Simulation summary

HfTiPd4 in Pmma
functional: r2SCAN meta-GGA
remark: doubtful: it relaxed to a cell whose proportions differ from the given one's by over 8%
average volume per atom: 16.0 Å³/atom